Computed values

| formula | space group | case | method | result |
|---|---|---|---|---|
| Hf₈Ni | I4/mmm | - | DFT-PBEsol | N(E) within ~0.2 eV of E_F 1.387 states/eV per atom |
| Ta₄FeIr₃ | I4/mmm | - | DFT (r2SCAN) | N(E) within ~0.2 eV of E_F 0.851 states/eV per atom; Hill-averaged shear modulus G_H 81.46 GPa; VRH-averaged elastic modulus E 222.8 GPa; elastic modulus C11 336.4 GPa; elastic modulus C12 261.9 GPa; elastic modulus C13 220.7 GPa |
| Co₄Pd₃Ni₃ | P3m1 | uniaxial strain ε = -1% along [11-20] | HISS | N(E) within ~0.2 eV of E_F 0.261 states/eV per atom; near-E_F spin polarization -20.53 %; largest atomic spin magnetic moment 2.097 Bohr magnetons |
| CaCoSb2 | P4/nmm | at 6 GPa | DFT-PBEsol | N(E) within ~0.2 eV of E_F 0.540 states/eV per atom; near-E_F spin polarization 12.71 %; largest atomic spin magnetic moment 0.534 Bohr magnetons |
| PtPdZnGa | P4mm | - | DFT (r2SCAN) | N(E) within ~0.2 eV of E_F 0.262 states/eV per atom; Fermi-surface average of v_F 8.802 10⁵ m/s; Hill-averaged shear modulus G_H 52.10 GPa; VRH-averaged elastic modulus E 142.3 GPa; elastic modulus C11 271.4 GPa; elastic modulus C12 111.2 GPa |
| W2Ta3Ni | P4/mmm | - | r2SCAN+SOC | N(E) within ~0.2 eV of E_F 0.918 states/eV per atom |
| SrCaIrRh₃ | R3m | under biaxial strain of +3% in the (11-20) plane, other dimensions fixed | DFT (r2SCAN) | N(E) within ~0.2 eV of E_F 1.042 states/eV per atom; E_strained − E_unstrained 29.36 meV atom⁻¹; average in-plane stress (σ_xx + σ_yy)/2 (tensile > 0) 7.964 GPa |
| WNi4Al | F-43m | - | HSE03 | N(E) within ~0.2 eV of E_F 0.662 states/eV per atom; near-E_F spin polarization 42.50 % |
| Nb₂Ru | P-3m1 | - | hybrid DFT (HSE06) | N(E) within ~0.2 eV of E_F 0.306 states/eV per atom |
| MoCu₅ | P-62m | fixed MoPd₅ cell | PBEsol+SOC | N(E) within ~0.2 eV of E_F 0.686 states/eV per atom |
| RuRh₂Al₃ | P4/mmm | - | HLE17 | N(E) within ~0.2 eV of E_F 0.255 states/eV per atom |
| B2 PdCu | - | - | GW (G₀W₀@PBEsol) | N(E) within ~0.2 eV of E_F 1.120 states/eV per atom; Fermi-surface average of v_F 2.765 10⁵ m/s |
| VNbWRu₃ | P4mm | under biaxial strain of +1.6% in the (001) plane, other dimensions fixed | DFT-PBEsol | N(E) within ~0.2 eV of E_F 0.972 states/eV per atom; E_strained − E_unstrained 12.31 meV atom⁻¹; average in-plane stress (σ_xx + σ_yy)/2 (tensile > 0) 8.582 GPa |
| YWP₃ | Cmcm | - | MS2 | N(E) within ~0.2 eV of E_F 0.247 states/eV per atom |
| hcp Ru | P6₃/mmc | uniaxial strain ε = -0.75% along [11-20] | WC | N(E) within ~0.2 eV of E_F 0.809 states/eV per atom; Fermi-surface average of v_F 6.502 10⁵ m/s; E_strained − E_unstrained 1.313 meV atom⁻¹; uniaxial stress (tension positive) -4.080 GPa |
| LaMnSiN | P4/nmm | - | DFT (LDA) | N(E) within ~0.2 eV of E_F 0.447 states/eV per atom; near-E_F spin polarization 33.24 %; Hill-averaged shear modulus G_H 62.79 GPa; VRH-averaged elastic modulus E 166.7 GPa; elastic modulus C11 204.1 GPa; elastic modulus C12 151.8 GPa |
| Ti₇Sn | I4/mmm | fixed V₇Sn cell | hybrid DFT (HSE06) | N(E) within ~0.2 eV of E_F 0.646 states/eV per atom; Hill-averaged shear modulus G_H 57.74 GPa; VRH-averaged elastic modulus E 159.8 GPa; elastic modulus C11 258.8 GPa; elastic modulus C12 184.1 GPa; elastic modulus C13 231.1 GPa |
| Zr₄MoC₄ | I4/m | - | DFT-PBEsol | N(E) within ~0.2 eV of E_F 0.431 states/eV per atom; Hill-averaged shear modulus G_H 144.2 GPa; VRH-averaged elastic modulus E 352.5 GPa; elastic modulus C11 442.2 GPa; elastic modulus C12 105.5 GPa; elastic modulus C13 93.85 GPa |
| TaPt₂ | Fd-3m | - | PBEsol+SOC | N(E) within ~0.2 eV of E_F 1.053 states/eV per atom |
| Pd₅Pt | P-62m | - | HSEsol | N(E) within ~0.2 eV of E_F 1.337 states/eV per atom |
| Fe₃CoN₄ | P-43m | biaxial ε_∥ = +1.5%, (001) plane | LAK | N(E) within ~0.2 eV of E_F 0.382 states/eV per atom |
| Zr6WSb2 | P-62m | - | DFT (r2SCAN) | N(E) within ~0.2 eV of E_F 0.739 states/eV per atom; Hill-averaged shear modulus G_H 40.53 GPa; VRH-averaged elastic modulus E 108.9 GPa; elastic modulus C11 163.9 GPa; elastic modulus C12 120.4 GPa; elastic modulus C13 82.39 GPa |
| L12 PtCu₃ | - | uniaxial strain ε = +3% along [110] | LDA (VWN) | N(E) within ~0.2 eV of E_F 0.452 states/eV per atom |
| Ta₂NbVC₃ | Cm | - | DFT (r2SCAN) | N(E) within ~0.2 eV of E_F 0.428 states/eV per atom |